DFT results

InAl2P3 (P3m1), neutral P vacancy (next to 3 Al and 1 In), 24-atom cell
functional: LAK
largest atomic spin magnetic moment: 0.081 Bohr magnetons